DFT results

| Compound | System | Functional | Remark | γ_surf (mean of both faces, relative to the crystal and free NH3 and H2O at 0 K) [J/m²] | Energy above the monoclinic bulk (space group P21/c), with NH₃ and H₂O referenced to the free molecules at 0 K [meV per cation] | E(products) − E(reactants) per O replaced by NH when the bare slab reacts with NH₃ and liberates H₂O [eV] |
|---|---|---|---|---|---|---|
| free-standing HfO₂ slab (parent phase: monoclinic P21/c, orientation: (110), cation layers: 8) | substitutional NH on O sites, 1 per side per 38 Å² cell | r²SCAN+rVV10 | not checked against measurements | 2.39 | 705.7 | 1.153 |